Computed values

a-SiO₂ slab with 4.1 surface OH per nm², (1,3-cyclohexadiene)(p-cymene)ruthenium adsorbed on a full inhibitor layer of bis(dimethylamino)dimethylsilane (bound by SiMe2(NMe2)2 + H* → SiC4H12N* + C2H7N; 2.1 per nm²), 1.45 nm² supercell, gas pressure 10 Pa by transition-state theory on rev-vdW-DF2//r²SCAN+rVV10 (remark: not checked against measurements; one patch of a glass that a learned potential made; the slab has a lower form; with estimated vibrations) -> log10 of the equilibrium fractional coverage by the intact molecule, ignoring reactions (250 °C) -8.9
amorphous Si3N4 with 4.3 NH2 and 4.3 NH per nm², carrying the product of N-H* + Ru(EtCp)2 → N-Ru(EtCp)* + EtCpH, H2 adsorbed, 1.16 nm² supercell, gas pressure 10 Pa by transition-state theory on ωB97M-V//r²SCAN+rVV10 (remark: not checked against measurements; one patch of a glass that a learned potential made; the precursor's own reaction is doubtful; the slab has a lower form) -> log10 of the equilibrium fractional coverage by the intact molecule, ignoring reactions (250 °C) -7.2
bare Ru(0001) surface, bis(cyclopentadienyl)dimethylhafnium adsorbed on a full inhibitor layer of pyridine (bound by pyridine → pyridine*; 2.5 per nm²), less one molecule per cell,, 1.57 nm² supercell, gas pressure 10 Pa by transition-state theory on rev-vdW-DF2//r²SCAN+rVV10 (remark: not checked against measurements; with estimated vibrations) -> log10 of the equilibrium fractional coverage by the intact molecule, ignoring reactions (250 °C) -1.6
bare W(110) surface, HfCl4 adsorbed on a full inhibitor layer of pyrrole (bound by pyrrole → C4H4N* + ½ H2; 4.7 per nm²), less one molecule per cell,, 1.48 nm² supercell, gas pressure 10 Pa by transition-state theory on rev-vdW-DF2//r²SCAN+rVV10 (remark: not checked against measurements; with estimated vibrations) -> log10 of the equilibrium fractional coverage by the intact molecule, ignoring reactions (250 °C) -3.0